When URhGa5 in P4/mmm is calculated with r²SCAN, the formation energy is -0.47 eV atom⁻¹.
When FeCoPt in P63/mmc is calculated with mBEEF (remark: doubtful: it includes the strain energy of another functional's geometry), the formation energy is -0.26 eV atom⁻¹.